First-principles data

DFT (PBEsol) run on InLaZn (space group P6₃mc) finished: calculated VBM–CBM gap = 0.00 eV